DFT results

formula & space group & functional & result \\
\hline
ordered KGe0.5Si0.5 & C2/c & r2SCAN & density 2.33 g/cm³; energy above competing phases 10 meV/atom; cohesive energy 2.77 eV/atom \\
Ru3As4Te2 & Pnnm & r2SCAN+rVV10 & volume 18.7 Å³/atom \\